First-principles data

With optB88-vdW//rev-vdW-DF2, we obtain for the bond scission of adsorbed CHNH that gives CNH* and H* on rhodium (111) (remark: not checked against measurements) an energy change of the surface reaction, each species adsorbed on its own of 0.02 eV.

With HSE06-D3(BJ)//r2SCAN+rVV10, we obtain for the etch step (*Si)2GeF2 → the surface without it + GeF2(g) (GeF2 leaving; once the site has reacted with 1 F2) on F-terminated Si0.5Ge0.5(100)-(2×1) surface with one F per dimer atom (at a site where one Ge atom starts bonded to F at 1.72, F at 1.77, Si at 2.39, Si at 2.40 Å, 1.22 nm² cell) (remark: not checked against measurements; one random arrangement of the alloy) a ΔEr for forming the adsorbed products, before they desorb of 1.64 eV.

With RPBE//r2SCAN+rVV10, we obtain for the reaction C2H4(g) → C2H4* (addition to dangling bonds; one C atom bonds to each site) at two neighbouring top atoms (bare C and bare C) on otherwise H-terminated diamond (111) surface (0.88 nm² cell) (remark: not checked against measurements; a structure isn't fully relaxed; its electronic state is in doubt) a reaction energy from separated reactants to product of -2.98 eV.

With RPBE//rev-vdW-DF2, we obtain for the surface reaction Al(C2H5)3* + ScBr3* ⟶ Al(C2H5)3Br* + ScBr2* on the Al/Sc-terminated Al3Sc(111) slab (remark: this method puts whole depositions too far uphill) an energy change of the surface reaction, each species adsorbed on its own of 0.85 eV.